formula  case  theory  remark  quadrupole coupling C_Q of ⁶⁷Zn [MHz]
a-InGaZnO4 (cooling rate 270 K/ps)  Zn atom (bonded to 4 O; 2.57 Å from the defect) at interstitial H (charge +1; as a hydroxyl; nearest metals Zn at 2.4 Å, Zn at 2.5 Å, Zn at 2.6 Å, Ga at 2.6 Å and In at 2.6 Å)  HSE06 on r2SCAN geometries  such values missed their lab check; a learned potential made the glass  -18.0